Calculated properties

compound  space group  case  method  remark  result  experimental value
Hf₄N₅  C2/m  -  r2SCAN  doubtful  formation enthalpy -1.90 eV per atom  -
Pd₄Ni₃Fe₂  C2/m  -  EAM (force field)  without LO-TO splitting  highest phonon wavenumber at q = 0 (without LO–TO splitting) 243 1/cm  -
Hg₃GeO₄  P1  -  r2SCAN  -  cell volume per atom 18.2 Å³ per atom  -
Al₅Cu₂Ag₂Ir  Cm  -  HSE06  -  formation enthalpy -0.31 eV per atom  -
8H-SiC  P63mc  -2.4% biaxial strain in the (11-20) plane  PBEsol  -  CBM effective mass 0.37 m₀  unstrained SiC (α, P63mc): electron mass = 0.6 m_e (averaged effective mass)
Sn5C4O  Immm  -3% biaxial strain in the (001) plane  MACE-MPA-0 (machine-learned potential)  -  E_strained − E_unstrained 25.25 meV atom⁻¹; mean biaxial stress (tension positive) -10.10 GPa  -
VBaF₆  R3̄  -  LDA+U  -  calculated energy band gap 2.30 eV  -
GaCu₄Y₅  P4/mmm  -2.4% [001] uniaxial strain  r2SCAN  -  mean transverse normal strain 0.646 %  -
SnHfSe₂Te₂  P3m1  -  r2SCAN+D3(BJ)  -  electronic density of states near the Fermi level (within about 0.4 eV) 0.195 states/eV per atom  -
Al₁₀IrCu  Pmmm  -  MACE-MPA-0 (machine-learned potential)  -  cell volume per atom 15.5 Å³ per atom  -
In₂Au₃PdCa₂  P3m1  (0001)-plane biaxial strain: -1%  r2SCAN  -  cell volume per atom 21.6 Å³ per atom  -
Ru₂Ni₃Co₃  Pmmm  -  HSE12s  -  magnetic moment 1.61 μB/atom  -